Computed values

formula  symmetry  theory  remark  magnetization M [μ_B/atom]  experiment
YBa$_2$F$_7$  P$\bar{1}$  r²SCAN  -  0.00  -
BaZrSe3  Cmcm  r²SCAN+rVV10  -  0.00  -
VLa$_2$Te$_4$  Pbam  PBE  -  0.00  -
trirutile ZnSb$_2$O$_6$  -  r²SCAN  -  0.00  -
Mn3TiO6  R3  r²SCAN+rVV10  -  0.00  -
NbCuBr$_5$Cl  P1  r²SCAN+D4  -  0.00  -
FeBiO$_3$  P31c  r²SCAN+U  -  0.00  FeBiO3 (perovskite): saturation moment per atom 0.01 μB (in a saturating field, 5 K, weak ferromagnetism of canted antiferromagnet, epitaxial film, SQUID magnetometry)
Ag$_4$K$_2$S$_3$  C2/m  PBE  -  0.00  -
MnTcI6  P-62m  r²SCAN+U+rVV10  -  0.00  -
RhNi$_3$Ge$_3$Sb  Pm  r²SCAN  -  0.00  -
Lu$_{10}$O$_{23}$Se$_4$  P1  HSE06  -  0.00  -
FeO(OH)  R3m  r²SCAN+rVV10  -  0.00  -
P-AuBr  -  r²SCAN+D4  -  0.00  -
RuLaAsO  P4/nmm  r²SCAN  -  0.00  -
chalcopyrite AgAlSe2  I-42d  r²SCAN+D4  -  0.00  -
NiAgF$_3$  Pnma  r²SCAN+U  -  0.00  -
HfAsTe  Immm  r²SCAN+rVV10  -  0.00  -
Zn$_3$N$_2$  P6/mmm  r²SCAN  -  0.00  -
Pt$_3$ScB  P4mm  r²SCAN  -  0.00  -
Al$_2$CaS$_4$  I$\bar{4}$  PBE  -  0.00  -
LiMgFeH7  C2221  r²SCAN  -  0.00  -
GaFeCoO$_4$  Imma  r²SCAN+U  -  0.00  GaFeCoO4 (spinel, Fd-3m): saturation moment per atom 0.439 μB (quenched)
BeK$_2$F$_4$  Fd$\bar{3}$m  r²SCAN  -  0.00  -
Al$_2$ZnSe$_4$  Pmm2  HSEsol  -  0.00  -
Mn$_3$GeC  I4/mcm  r²SCAN  -  0.21  -
BiLiS$_2$  R$\bar{3}$m  HSE06+D3  -  0.00  -
NaRhF6  R-3, rhombohedral  r²SCAN  the magnetic order is undecided  0.00  -
BaSrZr2O6  Fm-3m  r²SCAN  -  0.00  -
Ga12O17  P63/mmc  r²SCAN  -  0.00  -
SnMg$_4$K$_2$Sb$_2$  I4/mmm  PBE  -  0.00  -
MnNaK$_2$P$_2$  Ibam  PBE  -  0.00  -
Rh$_2$GdSi  R$\bar{3}$m  r²SCAN  the magnetic order is undecided  1.79  -